With GGA-PBEsol, we obtain for InAlPAs (space group No. 160) (constrained to the InGaPAs lattice) an average nearest-neighbor distance of 2.472 Å and an average nearest-neighbor distance at the 4-coordinate Al site of 2.446 Å.
With BLYP, we obtain for ScAl3C3 (space group No. 194) a calculated band gap E_g of 0.20 eV.
Calculations on Hf4ZrN5 (space group No. 87) (ε_biax = +0.8% in the (001) plane) with r²SCAN yield a calculated band gap E_g of 0.00 eV.
Calculations on W4S5Se3 (space group No. 156) (ε_biax = -2% in the (0001) plane) with GFN1-xTB (tight binding) yield a calculated band gap E_g of 1.16 eV.
With PBE+D3(BJ), we obtain for selenium (space group No. 152) (ε_biax = -1.5% in the (0001) plane) a conduction-band effective mass of 0.08 m_e.
With HSE06@PBE, we obtain for In2GaAlS6 (space group No. 187) (P = 1 GPa) a calculated minimum direct band gap of 1.363 eV.
Calculations on SrAl2ZrO6 (space group Imm2) (at 6 GPa) with PBE0@PBE yield a calculated minimum direct band gap of 6.184 eV.
Calculations on BaAg2O2 (space group No. 141) (ε_biax = +0.5% in the (110) plane) with GGA-PBEsol yield a strain energy E_s of 0.285 meV per atom and an average in-plane stress (tensile positive) of 0.560 GPa.
With HSE, we obtain for PbGeBr6 (space group No. 149) (constrained to the PbSnBr6 lattice) a calculated band gap E_g of 2.07 eV.
Calculations on LuYOsMg (space group No. 216) with r²SCAN yield an atomic volume of 21.3 Å3/atom.
With DFT-LDA, we obtain for Cu2InGaO4 (space group No. 10) a lowest Γ-point phonon frequency excluding acoustic modes (imaginary reported as negative) of 40.47 cm^-1.
With PBE+U, we obtain for Li4Ti5Ni3O16 (space group Cm) an atomic volume of 10.3 Å3/atom.
Calculations on Co2PdSi6 (space group No. 164) with PET-OMat-S (machine-learned potential) yield an elastic modulus C44 of 55.49 GPa.
With MACE-MPA-0 (machine-learned potential), we obtain for YSc2InN4 (space group No. 10) (remark: without LO-TO splitting) a top zone-centre optical mode of 583 cm^-1.
With PET-OMat-S (machine-learned potential), we obtain for TiNb2N3 (space group No. 12) (under biaxial strain of -3.6% in the (001) plane, other dimensions fixed) a strain energy E_s of 56.45 meV per atom and an average in-plane stress (tensile positive) of -25.49 GPa.
With GGA-PBEsol, we obtain for NbRu2Ag (space group Fm-3m) an atomic volume of 15.2 Å3/atom.
Calculations on an atomically thin sheet of boron phosphide with HSE yield a CBM depth below vacuum of 4.05 eV.
With r²SCAN, we obtain for AlNbRu2 (space group No. 123) a density of states within about 0.2 eV of the Fermi energy of 0.281 states/eV per atom and a Fermi-surface average of v_F of 4.727 10⁵ m/s.
Calculations on a sheet of CuCl2 (+3% uniaxial strain in its plane, at right angles to a shortest lattice vector, other dimensions held) with GGA-PBE yield an average nearest-neighbor distance of 2.276 Å, a thickness d from the bottommost to the topmost atom of 2.753 Å, a shortest Cu nearest-neighbour distance of 2.276 Å and a largest Cu–ligand distance in the first coordination shell of 2.276 Å.
Calculations on Li4Mg2PbSn (space group No. 166) (under uniaxial strain of +1.5% in the [0001] direction) with GGA-PBEsol yield a density of states within about 0.2 eV of the Fermi energy of 0.234 states/eV per atom.
Calculations on CaPbZr2O6 (space group P4/mmm) with GGA-PBE (remark: doubtful) yield a directionally averaged hole effective mass (harmonic mean) of 1.832 m_e.
Calculations on CdSnP2 (space group P-4m2) (at 2 GPa) with GGA-PBEsol (remark: without LO-TO splitting) yield a top zone-centre optical mode of 329 cm^-1.
With r2SCAN+rVV10, we obtain for Ta2Se5 (space group No. 10) a density of states within about 0.2 eV of the Fermi energy of 0.572 states/eV per atom.
Calculations on a sheet of GeP (-1% biaxial strain in its plane) with GGA-PBEsol yield a directionally averaged hole effective mass (harmonic mean) of 0.347 m_e, a strain energy E_s of 2.045 meV per atom and an average in-plane stress σ_2D (+ tensile, − compressive) of -1.030 N/m.
Calculations on an atomically thin sheet of WMoTe4 (strained +1.6% along both in-plane axes) with GGA-PBEsol yield an average nearest-neighbor distance of 2.716 Å, a thickness d from the bottommost to the topmost atom of 3.570 Å, a shortest Te nearest-neighbour distance of 2.715 Å and a largest Te–ligand distance in the first coordination shell of 2.720 Å.
With optB88-vdW, we obtain for delta-tungsten mononitride (under biaxial strain of +2.4% in the (0001) plane, other dimensions fixed) a density of states within about 0.2 eV of the Fermi energy of 0.548 states/eV per atom, a Fermi-surface average of v_F of 6.607 10⁵ m/s, a strain energy E_s of 28.21 meV per atom and an average in-plane stress (tensile positive) of 17.33 GPa.
With AM05, we obtain for ScTiN2 (space group P-3m1) a density of states within about 0.4 eV of the Fermi energy of 0.259 states/eV per atom.
With GGA-PBE, we obtain for Fe2CoPt (space group Amm2) (+1.5% uniaxial strain along [001]) an atomic volume of 12.8 Å3/atom.
Calculations on Sr2Cl2BrI (space group R3m) (+3.6% biaxial strain in the (0001) plane) with GGA-PBE yield a lattice constant a of 5.000 Å, a lattice constant c of 29.93 Å, a ρ_calc of 3.482 g/cc, an average nearest-neighbor distance of 3.099 Å, a shortest Cl nearest-neighbour distance of 3.002 Å and a largest Cl–ligand distance in the first coordination shell of 3.010 Å.
Calculations on Cs2HgInBr6 (space group No. 123) with SevenNet-l3i5 (machine-learned potential) yield an E_form of -1.22 eV atom⁻¹.
With GGA-PBE, we obtain for α-silicon nitride (space group No. 159) (ε_biax = +1% in the (0001) plane) a strain energy E_s of 3.020 meV per atom and an average in-plane stress (tensile positive) of 4.649 GPa.
With PBE+D3, we obtain for AuLiTe4 (space group No. 13) (remark: doubtful: it includes the strain energy of another functional's geometry) an E_form of -0.23 eV atom⁻¹.